DFT results

r²SCAN predicts that tetragonal Hf₂Bi [I4/mmm] has an E_f of -0.1 eV atom⁻¹.